crystal, system, theory, remark, result
amorphous SiO2 with 4.1 OH per nm², "reaction O-[C4H12NSi]* + MoF6 → O-MoF5* + [C4H12NSi]F at a full inhibitor layer of bis(dimethylamino)dimethylsilane (bound by SiMe2(NMe2)2 + H* → SiC4H12N* + C2H7N; 2.1 per nm²), less one molecule per cell,, 1.45 nm² cell", rev-vdW-DF2//r2SCAN+rVV10, not checked against measurements; one patch of a glass that a learned potential made; the reference layer relaxed to a lower form; the slab has a lower form, "ΔE_rxn (separated reactants → adsorbed products) 0.19 eV; reaction energy to the fully separated products, referenced to the separated reactants 0.05 eV"
clean (110) surface of molybdenum, "reaction HexSH → C6H13* + S* + H* (in which further bonds part too; HexSH = hexanethiol), 1.12 nm² cell", RPBE//r2SCAN+rVV10, not checked against measurements; other bonds change too, ΔE_rxn (separated reactants → adsorbed products) -3.03 eV
the reaction RuO(PhEt)* → Ru(PhEt)* + O* on Ru(0001), PhEt: ethylbenzene, optB88-vdW//rev-vdW-DF2, this method puts whole depositions too far uphill, ΔE_rxn (species adsorbed separately) -0.57 eV